Computed values

1. reaction Nb(NH2)(g) + e⁻ → Nb⁻(g) + NH2(g): r2SCAN-D4//ωB97X-D3(BJ) (remark: not checked against measurements; an atom's spin-orbit lowering may be too small) thermochemical threshold at 0 K 3.29 eV
2. gas-phase electron-impact dissociative ionization Te(SiH3)2 + e⁻ → SiH3⁺ + Te(SiH3) + 2e⁻: CCSD(T)//ωB97X-D3(BJ) (remark: not checked against measurements) thermochemical threshold at 0 K 10.74 eV